{"compound": "MgSiN2", "space_group": "P3m1", "method": "LDA", "theoretical band gap [eV]": 1.64, "expt.": "MgSiN2 (Pna21): band gap = 5.6 eV (X-ray emission and absorption)"}